PBE0-D3(BJ)/SMD//B3LYP-D4 run on cleavage of the Si–Ge bond by aqueous OH⁻ in the SiH(GeH3)(OH)-GeH3 cluster model of SiGe, 3 additional explicit H₂O, etchant at 1 mol L⁻¹, associative reaction path (remark: this method missed its lab check; ωB97M-V's barriers for Ge and SiGe are far above those from measured etch rates) finished: Gibbs energy barrier at 25 °C (largest rise from the reactants or any minimum reached first) = 59.0 kJ/mol, log10 of the Eyring rate per bond in s⁻¹ (25 °C, 1 mol/L of etchant) = 2.5
ωB97M-V/SMD//B3LYP-D4 run on the aqueous cleavage of the Ge-Ge bond of GeH2(OH)-GeH3 (a cluster model of germanium) by OH⁻, 3 further explicit waters, etchant at 1 mol/L, associative path (remark: this method missed its lab check; ωB97M-V's barriers for Ge and SiGe are far above those from measured etch rates) finished: Gibbs energy barrier at 25 °C (largest rise from the reactants or any minimum reached first) = 78.4 kJ/mol, log10 of the Eyring rate per bond in s⁻¹ (25 °C, 1 mol/L of etchant) = -0.9, log10 of the second-order Eyring rate constant per bond in L mol⁻¹ s⁻¹ (25 °C, dilute limit) = -0.9